AlBAsSb (R3m) by TASK → theoretical electronic band gap 0.00 eV
K2AcScSe4 (P2/m), on the lattice of K2AcYSe4 by HSE06 → theoretical electronic band gap 2.75 eV